Simulation summary

At the GGA-PBE level, the (001) surface of CrB-type CaSi [Cmcm] (7.7 Å film) shows a work function of 3.45 eV.